First-principles data

| crystal | space group | system | theory | remark | result |
|---|---|---|---|---|---|
| zinc-blende ZnS | F-43m, No. 216 | germanium at the zinc position | r2SCAN with HSE06 band edges | - | most positive stable charge 2 e; lowest stable charge state 0.00 e |
| tetragonal ordered AlSb0.5As0.5 | P-4m2, No. 115 | bromine at the arsenic position, atomically ordered alloy | HSE06 | a further charge may be stable | most positive stable charge 2 e; lowest stable charge state 0.00 e |
| triclinic ordered GeSe0.25S0.75 | P-1, No. 2 | tantalum at the germanium position, alloy with ordered site occupancy, 2i crystallographic site with 3 adjacent sulfur atoms, 2.44 Å away on average | r2SCAN+rVV10 with HSE06 band edges | a charge may not be stable | most positive stable charge 3 e; lowest stable charge state -2 e |
| cubic ordered Ga0.75Al0.25P | P-43m, No. 215 | ruthenium interstitial, atomically ordered alloy | r2SCAN with HSE06 band edges | a lower state may be missing | most positive stable charge 2 e; lowest stable charge state -2 e |
| orthorhombic Si2CN4 | Aea2, No. 41 | lead at the silicon position | r2SCAN with HSE06 band edges | - | most positive stable charge 0.00 e; lowest stable charge state -2 e |
| orthorhombic Ta3N5 | - | lead at the tantalum position, occupying 8f with 6 N neighbours at an average 2.09 Å | r2SCAN with HSE06 band edges | a further charge may be stable; this method missed its lab check | most positive stable charge 3 e |
| wurtzite CdSe | - | niobium at the cadmium position | HSE06 | a charge may not be stable; a further charge may be stable | most positive stable charge 3 e |
| InAl3P4 | P-43m | interstitial Ru, an ordered alloy | HSE06 | a lower state may be missing; this method missed its lab check | most positive stable charge 2 e |
| cubic ordered Ga0.875Al0.125As | F-43m, No. 216 | nitrogen interstitial, atomically ordered alloy | r2SCAN with HSE06 band edges | a lower state may be missing | most positive stable charge 1 e; lowest stable charge state -1 e |
| zircon (ZrSiO4) | - | vanadium at the silicon position | DD-RSH-CAM | this method missed its lab check | most positive stable charge 1 e |
| alpha-AlF3 | - | niobium at the aluminum position | HSE06 | - | most positive stable charge 2 e; lowest stable charge state -1 e |
| galena (PbS) | Fm-3m, No. 225 | phosphorus at the lead position | r2SCAN+rVV10 with HSE06 band edges | this method missed its lab check | most positive stable charge 1 e; lowest stable charge state 0.00 e |